compound & symmetry & system & method & remark & γ$_{surf}$ [J m-2] & lab value \\
\hline
Ga5PAs4 & R3m & (11-20) surface, 4.0 Å film & PBE & - & 0.45 & - \\
monoclinic zinc tungstate & - & (001)-oriented surface, t$_{film}$ = 5.0 Å & PET-MAD-S 1.6 (machine-learned potential) & - & 0.71 & - \\
HfWN2 & P-6m2 & (11-20) surface, 7.3 Å film & PBEsol & - & 2.68 & - \\
monoclinic Ta$_{2}$W$_{2}$Mo$_{3}$ & C2/m & (110)-oriented surface, t$_{film}$ = 8.7 Å & r²SCAN & - & 3.42 & - \\
face-centered cubic platinum & - & (111)-oriented surface, t$_{film}$ = 4.6 Å & PBE & - & 1.53 & Pt (Fm-3m): mean surface energy = 2.28 J/m² (at the melting point) \\
rhombohedral ScInO$_{3}$ & R3c & (11$\bar{2}$0)-oriented surface, t$_{film}$ = 8.1 Å & MACE-MPA-0 (machine-learned potential) & - & 1.31 & - \\
Sc2O3 & R-3c & (0001) surface, 7.2 Å film & PBEsol & doubtful: it includes the strain energy of another functional's geometry & 1.15 & - \\
CsCl-type TlI & Pm-3m & (110) surface, 14.9 Å film & PET-MAD-S 1.6 (machine-learned potential) & - & 0.15 & - \\